First-principles data

crystal  symmetry  case  method  remark  result
loss of one H atom from adsorbed Pt(C₂H₅)F₅ to the Pt(111) surface, leaving Pt(C₂H₄)F₅* and H*  -  -  optB88-vdW//rev-vdW-DF2  the same calculation in rev-vdW-DF2 missed its lab check; further bonds break past the saddle  E_a from the adsorbed reactant 1.09 eV
diamond cubic Si  Fd-3m  C on Si's site next to Sb on Si's site, net spin 0 μB at charge +1 and 1 μB at charge 0  r2SCAN meta-GGA  the pair isn't bound at some charges; this method missed its lab check  donor level (+/0) above E_v 0.67 eV; donor level (+/0) below E_c 0.10 eV
bilayer of MoSiGeN4 (N-Si-N-Mo-N-Ge-N from the bottom) on MoSiGeN4 (N-Ge-N-Mo-N-Si-N from the bottom) with its upper layer shifted 7/12 of the cell's long diagonal from AbBcBbA AcCbCcA stacking  -  sites lettered from the bottom, anions in capitals, AbBcBbA BaAcAaB is at 1/3  r2SCAN+rVV10  not checked against measurements  relative stacking energy, referenced to AbBcBbA BaAcAaB 49.65 meV per unit cell; interlayer spacing d (between the facing atomic planes) 3.129 Å
reaction Co(iPr-amd)2(g) + 2 SiHCl3(g) → CoSi(s) + 2 CH3CH(CH3)NC(CH3)NC(CH3)CH3(g) + SiCl4(g) + H2(g) + 2 HCl(g)  -  iPr-amd: N,N'-diisopropylacetamidinate  ωB97M(2) with measured sublimation enthalpies and rev-vdW-DF2's formation energy of the solid  the same calculation in ωB97M-V missed its lab check  enthalpy change of the reaction at 298 K 1.46 eV
cluster of 2 Co atoms on the bare IrO₂(110) surface  -  lowest-energy structure found, unreacted with the surface  RPBE  the same calculation in r2SCAN+rVV10 missed its lab check; the thin slab distorts  formation energy per metal atom (reference: bulk metal) 1.03 eV; average binding energy per atom of the supported cluster, free-atom reference (positive = bound) 3.32 eV
gaseous Mo(vtms)(CO)5  -  name: pentacarbonyl(vinyltrimethylsilane)molybdenum  ωB97M-V//ωB97X-D3(BJ)  not checked against measurements; far from the other functionals  adiabatic IE 7.29 eV
hydrogen interstitial defect in amorphous In-Sn-Zn oxide of metal composition In:Sn:Zn = 4:1:1  -  Fermi level at the conduction band edge, relative to ½H₂  DD-PBE0  a learned potential made the glass; not checked against measurements; some of its traps are shallow in r2SCAN, and may ionise in a larger cell  standard deviation of the defect formation energy across sites (q = -1) 0.53 eV
amorphous In-Ga-O with In:Ga = 2:1  -  O atom (neighbours Ga at 1.86 Å (which has 4 O), Ga at 1.92 Å (4 O), Ga at 1.95 Å (5 O)), melt-quench model no. 1, without defects, 1 eV smearing, energy calibration from the experimental ZnO peak position  r2SCAN with half a core hole  such values missed their lab check; a learned potential made the glass  O K-edge onset energy (σ = 0.25 Mb) 533.15 eV; center of mass of the O K-edge XAS spectrum between 528 and 548 eV 539.06 eV; X-ray absorption peak energy E_p (O K edge, 1st of 3 peaks) 535.7 eV; E_peak (O K-edge XAS, 2nd of 3 peaks) 537.5 eV; energy of the 3rd of 3 peaks in the O K-edge XAS spectrum 540.1 eV
amorphous Ga-Zn-O with Ga:Zn = 1:1  -  Zn atom (bonded to 4 O; 3.60 Å from the defect) at an O vacancy holding one H (charge +1; as H on metal; the missing O was bonded to 2 Ga and 1 Zn; nearest metals Zn at 1.9 Å, Ga at 2.0 Å, Ga at 3.1 Å, Zn at 3.3 Å and Zn at 3.5 Å)  r2SCAN meta-GGA  not checked against measurements; a learned potential made the glass; without the cell's charged background, about 0.2 eV higher per unit of positive charge; with the core hole its sign may differ  Zn 1s binding energy shift in the initial-state approximation, relative to the Zn mean in the pristine film 0.27 eV; initial-state contribution to the Zn 1s binding energy shift, referenced to the same atom with no defect present 0.08 eV
baddeleyite-type HfO₂  -  Cu interstitial defect adjacent to a C-for-O substitution (Cuᵢ–C_O), charge 0, spin 1/2, on the O site with 4 Hf at a mean 2.20 Å, about C1 symmetry, nucleus: O with 1 Cu at 1.98 Å and 3 Hf at 2.11 to 2.20 Å, 3.04 Å from the atom with the most spin  r2SCAN on HSE06 geometries  in a test radical the isotropic part was over 25% off the all-electron value  isotropic hyperfine interaction with the oxygen-17 nucleus -5.35 MHz; axial component of the ¹⁷O hyperfine tensor, (A∥ − A_iso)/2 -3.51 MHz
clean rutile GeO₂(110)  -  ordered monolayer of the phosphonic acid C6H7O3P (R-PO(OH)2 → RPO3H* + H*, R = phenyl, H* on a surface anion)  rev-vdW-DF2  not checked against measurements; sensitive to the slab's thickness; a small difference, which magnifies errors; at one density or more, a proton has passed between the heads, so the equation gives their average form  incremental reaction energy per added molecule (2.80 → 3.74 nm⁻², negative if exothermic) -1.6 eV
extra Rh atom in methyl-doped organosilicate glass (SiCOH) at one CH3 to three Si  -  lowest-energy site per supercell, averaged over supercells  r2SCAN+rVV10 on r2SCAN geometries  not checked against measurements; the glass is a bond-switching model  double donor level (2+/+) above E_v 0.50 eV; donor level (+/0) above E_v 2.59 eV; acceptor level (0/-) above E_v 4.71 eV
reaction W(CH₃)₆* → W(CH₃)₅* + CH₃* on Si-terminated tetragonal WSi₂(112) precovered with 14.5 Si per nm²  -  slab area 1.24 × 10⁻¹⁴ cm² per cell  harmonic transition-state theory on RPBE//rev-vdW-DF2  an adsorbed state may be short-lived; the search may have missed a lower arrangement of the layer; may be too fast, as any rise to the separated fragments isn't counted; the reactant is unbound in this method, so this means little  log10(k_f/s⁻¹) at 200 °C 13.0; log10(k_f/s⁻¹) at 300 °C 13.1; log10(k_f/s⁻¹) at 400 °C 13.1
NF₃ on an initially clean (110) surface of InP  -  molecular adsorption, coverage 0.68 nm⁻²  r2SCAN+rVV10  at best metastable, as a reacted form is lower in r2SCAN+rVV10  surface preparation energy (distortion to the adsorption geometry) 0.00 eV; adsorbate deformation energy 0.01 eV; ΔE_int of the deformed adsorbate and slab -0.28 eV; non-local dispersion part of the adsorption energy -0.15 eV; ΔZPE of adsorption 0.02 eV; maximum harmonic frequency of the adsorbate 1054 1/cm
additional S atom in a-Ta₂N  -  mean over supercells, 50 % occupancy of the lowest-energy site vs. ideal triplet S₂ gas  r2SCAN meta-GGA  not checked against measurements; a most stable site has a host atom moved to another place, and a lower one may have been missed; a learned potential made the glass  log10 of the gas pressure in bar at 25 °C -85.6; log10 of the gas pressure in bar at 100 °C -66.4; log10 of the gas pressure in bar at 400 °C -32.4
Al2SbAs  P-4m2  interstitial O, an ordered alloy  r2SCAN+rVV10 with HSE06 band edges  a lower state may be missing; spin-orbit coupling matters here, and is left out  double acceptor level (-/2-) above E_v 0.91 eV; double acceptor level (-/2-) below E_c 0.43 eV
O vacancy with added H near the interface of orthorhombic Hf₀.₅Zr₀.₅O₂(100) on amorphous SiO₂  -  1.9 Å deep in a-SiO₂, measured from interface 1  HSE06 hybrid DFT  one site in one model; the passivant doesn't stay bonded at the defect; not checked against measurements  passivation reaction energy (negative if exothermic) exchanging atoms with H₂ molecules, Fermi level at mid-gap of orthorhombic Hf₀.₅Zr₀.₅O₂ -1.22 eV
•N≡Ga3 dangling bond with an added F, near the interface of Al₂SiO₅ on GaN(0001)  -  in the GaN, 1.2 Å away from interface 2 with Al₂SiO₅, nitrogen face (0001̄)  TASK  one site in one model; a lower structure may be missing; the passivant doesn't stay bonded at the defect; the defect moves or rebonds away from this site; its depth differs with its charge; the same calculation in HSE06 missed its lab check  Fermi level position above the GaN VBM where the stable charge state changes between -1 and -2 1.66 eV
SiO₂/Si₀.₅Ge₀.₅(001) strained to Si  -  Si dangling bond (backed by two Si and one Ge, a centre of the Pb family) near the interface, 0.9 Å into the Si0.5Ge0.5 from interface 1, total charge 0, reaction: Si-F + H2O → Si-OH + HF  HSE06 + transition-state theory with a kT/h prefactor  one path at one site in one model; the reactants have a lower arrangement; not checked against measurements  log10 k_f (k_f in s⁻¹, ZPE-corrected) at 125 °C 3.3; log10 k_f (k_f in s⁻¹, ZPE-corrected) at 400 °C 7.5
bare Al(111)  -  surface Al atom (bonded to 6 Al, and to C of the adsorbate; 0.5 Å above the adsorbate-free surface's top heavy atom) beside the adsorbed product of the step Pt(MeCp)Me3 → Pt(MeCp)Me2* + Me*, coverage 0.91 per nm²  r2SCAN on r2SCAN+rVV10 geometries  the product may have lower forms  ground-state Bader charge of Al 1.00 e; Q_Bader of Al (final state, incl. core-hole charge) -0.26 e
reaction HfHCp(NH)* → HfH(NH)* + (Cp)* on Hf/N-terminated HfN(100)  -  -  RPBE//rev-vdW-DF2  the saddle has no imaginary mode on a rigid slab; a much lower path may exist; DFT didn't follow the whole path  E_a from the adsorbed reactant 1.93 eV
AuAl₂  Fm3̄m  osmium impurity atoms dissolved, element-rich limits at μ_i = μ_i(pure element) or where a vacancy formation energy reaches zero, other compounds neglected  optB86b-vdW on r2SCAN geometries  the same calculation in r2SCAN missed its lab check  equilibrium E_a for Al-vacancy-assisted diffusion from the ground-state site, Au-rich 3.55 eV; equilibrium E_a for Al-vacancy-assisted diffusion from the ground-state site, Al-rich 6.19 eV
hydroxylated (0001) surface of α-Al₂O₃ with a bridging OH density of 15.3 nm⁻²  -  Ga atom (bonded to 3 N, and to O of the surface) of intact adsorbed Ga(NMe2)3, at a coverage of 0.73/nm²  PBEsol ΔSCF on r2SCAN+rVV10 geometries  its lab check passed, but had no case like this; its calibration, in a metal, may not carry over  Ga 2p3/2 core ionization energy (relative to the vacuum level of the surface with no adsorbate, calibrated using one experimental peak) 1121.41 eV
gaseous OMCTS  -  name: octamethylcyclotetrasiloxane  G0W0@ωB97X-D3(BJ)//ωB97X-D3(BJ)  -  electron binding energy of occupied level 1, numbered downward from the highest with degenerate levels taken together 10.3 eV; electron binding energy of occupied level 2, numbered downward from the highest with degenerate levels taken together 11.0 eV; electron binding energy of occupied level 3, numbered downward from the highest with degenerate levels taken together 11.3 eV; electron binding energy of occupied level 4, numbered downward from the highest with degenerate levels taken together 11.8 eV; electron binding energy of occupied level 5, numbered downward from the highest with degenerate levels taken together 12.0 eV; electron binding energy of occupied level 6, numbered downward from the highest with degenerate levels taken together 12.1 eV
ZnInGaO₄  R3m  Pt-for-Ga substitution (Pt_Ga), ordered supercell, q = 0, 1 unpaired e⁻, 1×10²⁰ defects/cm³, 300 K, RTA solution of the BTE  PBEsol (partly with r2SCAN force constants) + T-matrix and Boltzmann transport  the same calculation in r2SCAN missed its lab check; leaves out scattering by the defect's spin or reorientation; the real, disordered material conducts heat much less well  frequency below which phonons carry 50% of the heat 1.2 THz; phonon MFP Λ at κ_cum/κ_L = 50% 180 nm
gaseous TaCl5(SMe2)  -  name: pentachloro(dimethyl sulfide)tantalum  binary-encounter-Bethe (BEB) theory on G0W0 levels//ωB97X-D3(BJ)  not checked against measurements  electron-impact total ionization cross section (TICS) at 100 eV 30.6 Å²; electron-impact total ionization cross section (TICS) at 200 eV 23.5 Å²; electron-impact total ionization cross section (TICS) at 500 eV 13.4 Å²; electron-impact total ionization cross section (TICS) at 1000 eV 8.05 Å²
SiH₃SiH₂ on Si-terminated tetragonal MoSi₂(112) with 4.8 preadsorbed Cl atoms per nm²  -  slab area 1.24 × 10⁻¹⁴ cm² per cell  rev-vdW-DF2  this method missed its lab check on clean surfaces; the surface itself rearranges; the layer rearranges into a higher form than its reference, and a lower one may exist  reaction energy of formation from gaseous SiH₄ and gaseous H₂ -0.35 eV; adsorption energy difference from the bare surface (positive if weaker) 0.56 eV
clean Ti(0001) surface  -  C atom (in C6H5CoO; bonded to H, 2 C and Co; one of 4 alike) of the adsorbed product of the step CoCp(CO)2 → Co(C5H5)(CO)* + CO*, at a coverage of 0.84/nm²  r2SCAN+rVV10  the product may have lower forms  bond distance R(C–H) 1.08 Å; shortest C–C bond length 1.41 Å; max. C-C bond distance 1.43 Å; bond distance R(C–Co) 2.14 Å; Δz above the uppermost heavy atom of the adsorbate-free surface 3.3 Å
cod adsorbed on Al/Cu-terminated θ-CuAl2(101)  -  cod: 1,5-cyclooctadiene  rev-vdW-DF2  this method missed its lab check on binding energies  harmonic Gibbs free energy of adsorption at 10 Pa and 200 °C 0.56 eV; harmonic Gibbs free energy of adsorption at 10 Pa and 300 °C 0.81 eV; harmonic Gibbs free energy of adsorption at 10 Pa and 400 °C 1.05 eV
lone N ad-atom on W(211)  -  -  r2SCAN+rVV10  not checked against measurements; the program warned about an electronic state; the slab's magnetism may be an artefact  adsorption energy relative to the free atom (negative = bound) -6.611 eV
reaction Rh(MeCp)(chd)* → Rh(chd)* + (MeCp)* on Rh(211) precovered with 7.3 CO per nm²  -  1.78 nm² cell, chd: 1,3-cyclohexadiene  RPBE//rev-vdW-DF2  the reactant is unbound in this method, so this means little  E_a from the adsorbed reactant 1.54 eV
amorphous In-Ga-O with In:Ga = 1:5  -  O atom (neighbours Ga at 1.88 Å (which has 4 O), Ga at 1.92 Å (5 O), Ga at 1.92 Å (5 O)), melt-quench model no. 4, without defects, 1 eV smearing, energy calibration from the experimental ZnO peak position  r2SCAN with half a core hole  not checked against measurements; a learned potential made the glass  σ_peak (O K-edge absorption, 1st of 3 peaks) 1.14 Mb; O K-edge absorption cross section at the 2nd of 3 peaks 1.06 Mb; O K-edge XAS peak height (absolute cross section, 3rd of 3 peaks) 1.03 Mb